Computed values

Formula	Space group	Case	Method	Isotropic ⁹Be hyperfine coupling a [MHz]	Axial ⁹Be hyperfine coupling b (A∥ = a + 2b) [MHz]	Quadrupole coupling eQVzz/h of ⁹Be [MHz]	Net spin on the atom (in its Voronoi cell) [electrons]
h-boron nitride	P6_3/mmc	Be-Be pair (Be(B)–Be(B)), at the measured lattice, charge -1, spin 1/2, about C2 symmetry, nucleus: Be with 3 N at 1.55 to 1.58 Å, part of the defect, 1.58 Å from the atom with the most spin, mean of 2 alike	PBEsol on HSE06 geometries	3.12	-1.79	2.26	0.020